formula  symmetry  theory  result
tetragonal LaScGe  I4/mmm, No. 139  r2SCAN  percent change of axes for 1 percent of volume (a) 0.33; percent change of axes for 1 percent of volume (c) 0.34
tetragonal Cu2S  -  r2SCAN  percent change of axes for 1 percent of volume (a) 0.25; percent change of axes for 1 percent of volume (c) 0.50
orthorhombic SrMg2Pd  Cmcm, No. 63  r2SCAN  percent change of axes for 1 percent of volume (a) 0.20; percent change of axes for 1 percent of volume (b) 0.55; percent change of axes for 1 percent of volume (c) 0.25
monoclinic Nb2Se  C2/m, No. 12  r2SCAN  percent change of axes for 1 percent of volume (a) 0.38; percent change of axes for 1 percent of volume (b) 0.30; percent change of axes for 1 percent of volume (c) 0.32
hexagonal HfBe5  P6/mmm, No. 191  r2SCAN  percent change of axes for 1 percent of volume (a) 0.32; percent change of axes for 1 percent of volume (c) 0.36
orthorhombic C12H16CoN2O8  Imm2, No. 44  r²SCAN+rVV10  percent change of axes for 1 percent of volume (a) 0.31; percent change of axes for 1 percent of volume (b) 0.61; percent change of axes for 1 percent of volume (c) 0.08
hexagonal YPtSn  P-62m, No. 189  r2SCAN  percent change of axes for 1 percent of volume (a) 0.30; percent change of axes for 1 percent of volume (c) 0.39
tetragonal BaLa2PdO5  P4/mbm, No. 127  r2SCAN  percent change of axes for 1 percent of volume (a) 0.35; percent change of axes for 1 percent of volume (c) 0.30
tetragonal GeS2  P4_2/nmc, No. 137  r²SCAN+rVV10  percent change of axes for 1 percent of volume (a) 0.09; percent change of axes for 1 percent of volume (c) 0.81
triclinic CaPO3F·2H2O  P-1, No. 2  r²SCAN+rVV10  percent change of axes for 1 percent of volume (a) 0.23; percent change of axes for 1 percent of volume (b) 0.59; percent change of axes for 1 percent of volume (c) 0.24
trigonal Mg3Au  P-3c1, No. 165  r2SCAN  percent change of axes for 1 percent of volume (a) 0.33; percent change of axes for 1 percent of volume (c) 0.34
monoclinic CuAl  C2/m, No. 12  r2SCAN  percent change of axes for 1 percent of volume (a) 0.35; percent change of axes for 1 percent of volume (b) 0.33; percent change of axes for 1 percent of volume (c) 0.31
α-ZnMoO4  -  r2SCAN  percent change of axes for 1 percent of volume (a) 0.28; percent change of axes for 1 percent of volume (b) 0.23; percent change of axes for 1 percent of volume (c) 0.53
LaCu2O4  C2/c  r2SCAN  percent change of axes for 1 percent of volume (a) 0.43; percent change of axes for 1 percent of volume (b) 0.14; percent change of axes for 1 percent of volume (c) 0.40
tetragonal HfGeSe  P4/nmm, No. 129  r2SCAN  percent change of axes for 1 percent of volume (a) 0.31; percent change of axes for 1 percent of volume (c) 0.38
trigonal WSeS  P-3m1, No. 164  r²SCAN+rVV10  percent change of axes for 1 percent of volume (a) 0.11; percent change of axes for 1 percent of volume (c) 0.78
monoclinic Mg3ZnO4  Cm, No. 8  r2SCAN  percent change of axes for 1 percent of volume (a) 0.45; percent change of axes for 1 percent of volume (b) 0.24; percent change of axes for 1 percent of volume (c) 0.25
In2O(PO4)  P-1  r2SCAN  percent change of axes for 1 percent of volume (a) 0.31; percent change of axes for 1 percent of volume (b) 0.24; percent change of axes for 1 percent of volume (c) 0.48
alpha-Ga4GeO8  C2/m  r2SCAN  percent change of axes for 1 percent of volume (a) 0.60; percent change of axes for 1 percent of volume (b) 0.17; percent change of axes for 1 percent of volume (c) 0.20
orthorhombic WMoS4  Amm2, No. 38  r²SCAN+rVV10  percent change of axes for 1 percent of volume (a) 0.07; percent change of axes for 1 percent of volume (b) 0.83; percent change of axes for 1 percent of volume (c) 0.11
NiAs-type MgTe  P63/mmc  r²SCAN+rVV10  percent change of axes for 1 percent of volume (a) 0.34; percent change of axes for 1 percent of volume (c) 0.32
triclinic Cu4NiSi2S7  P1, No. 1  r2SCAN  percent change of axes for 1 percent of volume (a) 0.31; percent change of axes for 1 percent of volume (b) 0.35; percent change of axes for 1 percent of volume (c) 0.32
monoclinic CaSb2F8  C2/m, No. 12  r²SCAN+rVV10  percent change of axes for 1 percent of volume (a) 0.30; percent change of axes for 1 percent of volume (b) 0.23; percent change of axes for 1 percent of volume (c) 0.51
cation-ordered wurtzite Zn3WN4  -  r2SCAN  percent change of axes for 1 percent of volume (a) 0.33; percent change of axes for 1 percent of volume (b) 0.34; percent change of axes for 1 percent of volume (c) 0.32